Computed values

GFN1-xTB (tight binding) gives W4S3Se5 in Cm, #8 (uniaxial strain ∥ [010]: +1.5%) a volume of 18 Å³ per atom.